Gallium-site zinc (ZnGa) in cubic Ga7AlAs8 in F-43m, cubic (ordered alloy, 24g site, CN = 4 (As), mean bond 2.46 Å) was studied in HSE06 + a hydrogenic model with r2SCAN's band mass (remark: spin-orbit coupling matters here, and is left out; not checked against measurements), where its ε(0/-) − Ev equals 0.04 eV and its Ec − ε(0/-) equals 1.45 eV. The vacancy-silicon pair (VO–SiHf) in hafnon (hafnium silicate) (charge-state-specific ground-state geometry) was studied in r2SCAN meta-GGA (remark: its two charges lie on unlike sites or axes; not checked against measurements), where its ε(2+/0) − Ev equals 2.88 eV, its pressure dependence of the (+2/0) level above EV, d(ET − EV)/dP equals 7 meV/GPa and its d(EC − ET)/dp, +2/0 level equals 18 meV/GPa. Within HSE06 hybrid DFT, hydrogen in an interstitial position (H_i) in cuprite (cuprous oxide) (spin state with total moment 0 μB for defect charge +1 and 1 μB for defect charge 0, metastable form of the defect at charge +1) is found to have an ε(+/0) − Ev of 0.36 eV and an Ec − ε(+/0) of 1.68 eV. Within HSE06 hybrid DFT, interstitial Si in 3C-SiC in F-43m (net spin 0 μB at charge +4 and 1 μB at charge +3) (remark: depends on the cell's size) is found to have an ε(4+/3+) − Ev of 1.44 eV and an Ec − ε(4+/3+) of 0.79 eV. Within HISS, nickel in an interstitial position (Ni_i) in monoclinic hafnium oxide in P21/c, monoclinic (spin magnetic moments of 1 and 0 μB in charge states +1 and 0, respectively) (remark: this method missed its lab check) is found to have an ε(+/0) − Ev of 5.46 eV and an Ec − ε(+/0) of 1.12 eV. vanadium on Mo's site in free-standing monolayer MoSi2N4 was studied in r2SCAN+rVV10+SOC (remark: such values missed their lab check), where its ε(0/-) − Ev equals 0.52 eV, its Ec − ε(0/-) equals 1.38 eV and its position of the 0/-1 defect transition level relative to E_vac equals -4.95 eV. Oxygen-site selenium (SeO) in baddeleyite (zirconia) (O sublattice position coordinated by 3 Zr atoms, mean separation 2.09 Å, total spin magnetization 0 μB (charge state +8), 1 μB (charge state +7)) was studied in HISS (remark: it has rearranged away from the named sites; one charge is never the lowest (negative U); an unsure charge correction; this method missed its lab check), where its ε(8+/7+) − Ev equals 1.82 eV and its Ec − ε(8+/7+) equals 4.31 eV. Within DD-r2SCAN, copper in an interstitial position (Cu_i) in zincblende SiGe (ordered-alloy cell, N↑ − N↓ equivalent to 0 μB with defect charge +1 and 1 μB with defect charge 0) is found to have an ε(+/0) − Ev of 0.82 eV and an Ec − ε(+/0) of 0.28 eV. Carbon-site gadolinium (GdC) in orthorhombic silicon carbodiimide nitride in Aea2, orthorhombic was studied in G0W0 from r2SCAN + r2SCAN relaxation energies (remark: the host's gap may be too narrow; not converged with the cell's size; not checked against measurements; 4f levels left out), where its ε(0/-) − Ev equals 3.20 eV. Cadmium-site vanadium in zincblende cadmium sulfide was studied in HSE06 hybrid DFT (remark: less sure for a partly filled d or f shell; this method missed its lab check), where its ε(+/0) − Ev equals 1.77 eV and its Ec − ε(+/0) equals 0.33 eV. Within HISS, the vacancy-beryllium pair (VAs–BeGa) in gallium arsenide (spin magnetic moments of 1 and 0 μB in charge states -1 and -2, respectively) (remark: one charge is never the lowest (negative U); the pair isn't bound at some charges; this method missed its lab check) is found to have an ε(-/2-) − Ev of 1.34 eV and an Ec − ε(-/2-) of 0.38 eV. Within HSE06 hybrid DFT, the nitrogen-hafnium pair (NO–HfAl) in α-alumina in R-3c, rhombohedral (charge-state-specific ground-state geometry) (remark: not checked against measurements) is found to have an ε(+/0) − Ev of 2.15 eV, a pressure dependence of the (+1/0) level above EV, d(ET − EV)/dP of 0 meV/GPa and a d(EC − ET)/dp, +1/0 level of 51 meV/GPa. Within r2SCAN meta-GGA, the tin-gallium pair (SnSi–GaSi) in silicon (charge-state-specific ground-state geometry) (remark: one charge would lose its carrier to a band) is found to have an ε(+/0) − Ev of -0.19 eV, a pressure dependence of the (+1/0) level above EV, d(ET − EV)/dP of -2 meV/GPa and a d(EC − ET)/dp, +1/0 level of -15 meV/GPa. an additional nickel atom in the amorphous Zr2Al2O7 matrix (mean over the most stable site of each cell) was studied in HSE06 on r2SCAN geometries (remark: not checked against measurements; a learned potential made the glass; charge or spin leaves the guest in some cells; an electronic state is unsure), where its ε(+/0) − Ev equals 4.29 eV and its ε(0/-) − Ev equals 4.43 eV. Within r2SCAN+rVV10, Al_Se in free-standing monolayer InSe (remark: such values missed their lab check) is found to have an ε(0/-) − Ev of 1.40 eV, an Ec − ε(0/-) of 0.67 eV and a position of the 0/-1 defect transition level relative to E_vac of -4.87 eV. Within DD-r2SCAN, the lithium-aluminum pair (LiGa–AlGa) in gallium nitride (spin magnetic moments of 1 and 0 μB in charge states -1 and -2, respectively) is found to have an ε(-/2-) − Ev of 1.45 eV and an Ec − ε(-/2-) of 2.24 eV.